DFT results

orthorhombic CaScCuS2Te in Cmcm, neutral Te antisite on the S site, supercell size: 36 atoms, reference: pure elements
functional: r2SCAN
energy of formation: 1.25 eV

hexagonal ScRuSi, Bi dopant on a Si site (9-fold site), 1 in every 9 substituted
functional: HSE06
substitution energy: 1.93 eV

trigonal Ba2CdZnO2S2 in P3m1, (11-20) surface, slab thickness = 8.2 Å
functional: PBEsol+D3(BJ)
electron affinity: 1.65 eV

tetragonal Ca2Pt4Ga3Al in P-4m2, neutral Pt monovacancy (site 2 of 3), 30-atom simulation cell
functional: HISS
density of states within about 0.4 eV of the Fermi energy: 0.356 states/eV per atom

orthorhombic Mn2PtNi9 in Cmmm, neutral C at an interstitial site, 24-atom simulation cell
functional: HSE12
density of states within about 0.4 eV of the Fermi energy: 0.188 states/eV per atom
spin polarisation of the electronic states near the Fermi level: -11.23 %
total magnetic moment per cell: 31.05 μ_B
maximum local spin moment: 4.033 μ_B

orthorhombic Ti2N2O in Cmc21, (010) surface, slab thickness = 12.0 Å
functional: r2SCAN
surface energy γ: 1.47 J/m^2

orthorhombic MgTi4N5 in Immm, (010) surface, slab thickness = 8.4 Å
functional: r2SCAN+rVV10
density of states within about 0.2 eV of the Fermi energy: 0.300 states/eV per atom

tetragonal Y2Pt2Bi in P4/mbm
functional: HSE06
remark: doubtful
density of states within about 0.4 eV of the Fermi energy: 0.320 states/eV per atom

cubic MgPd2Cu in Fm-3m, (110) surface, slab thickness = 4.3 Å
functional: r2SCAN+SOC
electron work function: 4.30 eV

4H-Ge in P63/mmc, (10-11) surface, 10.9 Å film, hydrogen-capped
functional: PET-MAD-S 1.6 (machine-learned potential)
surface energy referenced to the bulk and molecular H2: 0.484 J/m^2

two-layer pseudowollastonite (CaSiO3) in C2/c, In substituting for Ca (site 2 of 2), 1 in 6
functional: HSE06
remark: doubtful: two programs disagree under PBEsol
maximum local spin moment: 0.235 μ_B

rhombohedral Rb2ScAgF6 in R-3, Cd dopant on a Sc site, 1 in every 4 substituted
functional: GAM
theoretical largest spacing between adjacent energy levels near the Fermi level: 3.342 eV
theoretical energy of the lowest unoccupied state relative to the highest occupied state: 0.000 eV

trigonal MgSnCoF6 in P312
functional: HSE06
ΔH_f: -2.80 eV per atom

tetragonal IrAl3 in P42/mnm, (100) surface, slab thickness = 6.5 Å
functional: r2SCAN+D3(BJ)
surface energy γ: 2.23 J/m^2

Mg2Zn3Al2, (010) film, about 10 Å thick (on the ordered crystal's own axes)
functional: HISS
density of states within about 0.2 eV of the Fermi energy: 0.364 states/eV per atom

monoclinic In6P5As in C2, (100) surface, slab thickness = 12.5 Å
functional: HSE06
electron affinity: 3.91 eV

HfVGe in P4/nmm
functional: r2SCAN
ΔH_f: -0.69 eV per atom

V3S4 in C2/m, (110) surface, 12.2 Å film
functional: PBEsol+DMFT
remark: not the ground state
largest persistent d-electron local moment in the paramagnet: 1.818 μ_B
highest instantaneous on-site magnetic moment of the d electrons: 2.386 μ_B

hexagonal WCoGe in P-62m, (10-10) surface, slab thickness = 10.4 Å
functional: HSE06
remark: doubtful: the cells may differ in a second way, such as a distortion that only some of them made, so their differences needn't come from the stated change
magnetization M: 0.51 μ_B/atom

tetragonal Mg2Cd2Hg4TeSe7 in I4mm
functional: r2SCAN
remark: doubtful: the cell and its end members may not have kept one structure
ΔH_mix relative to MgCdHg2Te4 (P4mm) and MgCdHg2Se4 (P4mm): 28.87 meV per atom

In5PAsSb3 in Imm2
functional: r2SCAN
theoretical energy of the lowest unoccupied state relative to the highest occupied state: 0.000 eV

monoclinic KEuPdO3 in C2/m, Hf dopant on a Eu site, 1 in every 6 substituted
functional: r2SCAN
substitution energy: -2.01 eV

hexagonal Nb3S4 in P63/m
functional: WC
density of states within about 0.4 eV of the Fermi energy: 0.402 states/eV per atom

In2GaTe2Se in C2, Cl substituting for Se, 1 in 5
functional: r2SCAN
density of states within about 0.4 eV of the Fermi energy: 0.352 states/eV per atom

rhombohedral Mg2YCu2Ge2 in R-3m, Sn dopant on a Ge site, 1 in every 8 substituted
functional: r2SCAN
density of states within about 0.4 eV of the Fermi energy: 0.206 states/eV per atom

hexagonal Ca2NCl in P63/mmc, (11-20) surface, slab thickness = 5.4 Å
functional: r2SCAN
ionization potential: 2.95 eV

tetragonal LaYPo2 in P4/mmm
functional: r2SCAN
mass density: 7.792 g cm⁻³
mean nearest-neighbor separation: 3.252 Å
mean separation ⟨d⟩ between lanthanum and its 6 closest neighbors: 3.252 Å
mean separation ⟨d⟩ between yttrium and its 6 closest neighbors: 3.252 Å

YScCSe in R3m
functional: r2SCAN
atomic volume: 18.3 Å³/atom

Sn4Ge11Si in P3m1
functional: r2SCAN+SOC
density of states within about 0.4 eV of the Fermi energy: 0.131 states/eV per atom

Zr2MoFe3 in R-3m, Hf substituting for Zr, 1 in 12
functional: r2SCAN
cell parameter a: 5.089 Å
c: 12.56 Å
average distance from the dopant site to its 16 nearest neighbors: 3.017 Å
ΔV/V (per-atom volumes): -0.197 %

tetragonal MgCuIn4 in I4/mcm, Cd dopant on a Mg site, 1 in every 4 substituted
functional: r2SCAN+rVV10
substitution energy: 0.26 eV

CsPbI2Br in Cmc21
functional: r2SCAN
ΔH_f: -1.42 eV per atom